monoclinic hafnium oxide, defect pair of a C dopant on an O site and a Ta dopant on a Hf site, charge +2, spin 1/2, on the O site with 3 Hf at a mean 2.08 Å, about C1 symmetry, nucleus: Ta with 6 O at 1.98 to 2.19 Å and 1 C at 2.05 Å, part of the defect, 2.05 Å from the atom with the most spin by HSE06 (remark: transition-metal guests' couplings missed their lab check; much of the isotropic part may be the PAW potential's error; the PAW potential made test molecules' isotropic parts too large; the orbital term is left out, and may be large; the isotropic part lacks core polarization; in a test radical the isotropic part was over 25% off the all-electron value) → ¹⁸¹Ta hyperfine matrix eigenvalue with the smallest absolute value -3.77 MHz, intermediate-magnitude principal value of the ¹⁸¹Ta hyperfine coupling tensor 8.81 MHz, ¹⁸¹Ta A-tensor principal component with the largest absolute value -18.8 MHz
monoclinic zirconia, defect pair of a La dopant on a Zr site and a Ta dopant on a Zr site, charge -1, spin 1/2, about C1 symmetry, nucleus: Ta with 7 O at 1.99 to 2.25 Å, part of the defect and with the most spin by HSE06 (remark: transition-metal guests' couplings missed their lab check; much of the isotropic part may be the PAW potential's error; the PAW potential made test molecules' isotropic parts too large; the orbital term is left out, and may be large; the isotropic part lacks core polarization; in a test radical the isotropic part was over 25% off the all-electron value) → ¹⁸¹Ta hyperfine matrix eigenvalue with the smallest absolute value -319 MHz, intermediate-magnitude principal value of the ¹⁸¹Ta hyperfine coupling tensor -421 MHz, ¹⁸¹Ta A-tensor principal component with the largest absolute value -566 MHz